First-principles data

* tetragonal ordered Sn0.5Si0.5C (P-4m2, #115): GGA-PBE average volume per atom 13.2 A^3/atom
* trigonal MoTaS2Te2 (P3m1, #156): rev-vdW-DF2 formation energy from the elements -0.64 eV/atom
* monoclinic PtTaTe4 (P2/m, #10): LAK calculated energy band gap 0.00 eV
* monoclinic ordered AsSbSe0.5Te2.5 (Pm, #6), -1% biaxial strain in the (001) plane: GW (G0W0 from PBE) (remark: doubtful: the k-points may have missed a band edge, or a crossing of bands) calculated energy band gap 0.29 eV
* tetragonal In2Eu3O5F2 (I4/mmm, #139): HSE03 magnetization M 1.75 μ_B/atom
* ZnSiN2 (R3m): GGA-PBEsol (remark: doubtful) average electronic part of the relative permittivity 6.070, long-wavelength refractive index n_∞ averaged over polarisation directions 2.464; vs lab value: ZnSiN2 (Pna21): refractive index 2.18 (film, at 676.4 nm, in the basal plane, TM guided mode, assumed to be n_y)
* rhombohedral WZrSiN (R3m, #160), at 10 GPa: LDA unit cell dimension a 3.117 angstrom, c-axis length 18.75 angstrom, density ρ 10.01 g/cm^3, mean nearest-neighbour distance 2.229 angstrom, smallest first-neighbour distance of silicon 2.572 angstrom, longest Si bond length in the first coordination shell 2.786 angstrom
* titania(B): r2SCANh calculated energy band gap 3.99 eV; vs lab value: band gap 3.0 eV (TiO2 (B), n-type)
* Pt2MnGa (Fm-3m): GGA-PBEsol density ρ 14.74 g/cm^3, mean nearest-neighbour distance 2.661 angstrom, unit cell dimension a 6.145 angstrom, avg. NN distance at the Pt site (8 neighbors) 2.661 angstrom; vs lab value: a = 6.16 Å (L21, 298 K)
* cassiterite (stannic oxide): GGA-PBE K_0 171 GPa; vs lab value: bulk modulus 211.73 GPa (rutile, 298 K, isothermal, Hill average from single-crystal constants, ultrasonic pulse)
* WO3 (Pm-3m), +2% biaxial strain in the (110) plane, other dimensions held: GGA-PBE (remark: without LO-TO splitting) highest optical phonon frequency at Γ 541 cm^-1
* monoclinic GaSc4YN6 (Cm, #8): r2SCAN+rVV10 harmonic average of the effective mass of holes over crystal directions 0.561 m_e
* YBa2Cu3O7 (Pmmm), +3% uniaxial strain along [100]: GGA-PBEsol DOS near E_F (about ±0.4 eV) 0.394 states/eV per atom, uniaxial normal stress (compression negative) 4.118 GPa
* tetragonal SnZrBa2O6 (P4/mmm, #123): GGA-PBEsol Voigt–Reuss–Hill shear modulus 96.80 GPa, Young's modulus (Voigt–Reuss–Hill average) 241.1 GPa, second-order elastic constant C11 302.6 GPa, second-order elastic constant C12 82.65 GPa, second-order elastic constant C13 85.40 GPa
* tetragonal NbZrCN (P4/mmm, #123), -0.5% biaxial strain in the (001) plane: PET-OMat-S (machine-learned potential) E_strain 1.093 meV per atom, ⟨σ_∥⟩ (tension positive) -2.972 GPa
* WCo3PtNi3 (P-4m2), -1% uniaxial strain along [110]: EAM (force field) E_strain 0.354 meV per atom, uniaxial normal stress (compression negative) -0.946 GPa
* orthorhombic Ni2CoFe (Pmm2, #25), -1% uniaxial strain along [001]: optB86b-vdW calculated energy band gap 0.00 eV
* tetragonal AlGa2As3 (I-4m2, #119), +1% biaxial strain in the (001) plane: GGA-PBE unit cell dimension a 4.107 angstrom, c-axis length 17.03 angstrom, density ρ 4.522 g/cm^3, mean nearest-neighbour distance 2.494 angstrom, smallest first-neighbour distance of arsenic 2.489 angstrom, longest As bond length in the first coordination shell 2.502 angstrom
* MgHgZnTe3 (P3m1), on the lattice of CdHgZnTe3: r²SCAN calculated energy band gap 0.71 eV
* rhombohedral Ni4CoSi10 (R-3m, #166): SCAN DOS near E_F (about ±0.4 eV) 0.205 states/eV per atom
* SiC (P3m1), -1.5% biaxial strain in the (10-10) plane: EDIP (force field) E_strain 7.292 meV per atom, ⟨σ_∥⟩ (tension positive) -7.630 GPa
* tetragonal MnMg4O5 (I4/mmm, #139), +2% biaxial strain in the (001) plane, other dimensions held: GGA-PBEsol DOS near E_F (about ±0.2 eV) 0.045 states/eV per atom, degree of spin polarisation around E_F 26.20 %, highest spin magnetic moment among all atomic sites 4.315 μ_B, E_strain 7.609 meV per atom, ⟨σ_∥⟩ (tension positive) 6.388 GPa
* tetragonal TlCsFBr (P4mm, #99): PET-MAD-S 1.6 (machine-learned potential) Voigt–Reuss–Hill shear modulus 4.54 GPa, Young's modulus (Voigt–Reuss–Hill average) 12.37 GPa, second-order elastic constant C11 21.69 GPa, second-order elastic constant C12 11.21 GPa, second-order elastic constant C13 10.60 GPa, second-order elastic constant C33 27.27 GPa
* MoAlGe (P3212), +2.4% biaxial strain in the (0001) plane: CHGNet 0.3.0 (machine-learned potential) E_strain 6.950 meV per atom, ⟨σ_∥⟩ (tension positive) 3.192 GPa
* orthorhombic ordered Hf0.5Ti0.5Si (Pmc21, #26), -2.4% uniaxial strain along [100]: LDA (VWN) DOS near E_F (about ±0.2 eV) 0.307 states/eV per atom
* Al3Co (Pm-3m): EAM (force field) average volume per atom 15.2 A^3/atom
* monoclinic PtCo2Fe (P2/m, #10), +1.12% shear strain between [010] and [100]: CHGNet 0.3.0 (machine-learned potential) E_strain 0.174 meV per atom, shear stress 0.405 GPa
* cinnabar (mercuric sulfide) (P3221, #154): PBEsol+D3(BJ) harmonic average of the effective mass of holes over crystal directions 1.679 m_e
* 1T-molybdenum(IV) telluride, at 1 GPa: PW91 DOS near E_F (about ±0.2 eV) 0.391 states/eV per atom, Fermi velocity averaged over the Fermi surface 3.372 10⁵ m/s
* rhombohedral GaAu4La2Sb (R-3m, #166): GGA-PBEsol DOS near E_F (about ±0.2 eV) 0.405 states/eV per atom
* 3R-gallium(II) selenide, -1.6% biaxial strain in the (0001) plane: PBE+D3(BJ) strain along the (0001) plane normal 1.012 %
* orthorhombic Tl2Ba2CuO6 (Tl2201) (Cmce, #64), -2.4% biaxial strain in the (001) plane, other dimensions held: GGA-PBE (remark: doubtful) ⟨σ_∥⟩ (tension positive) -4.563 GPa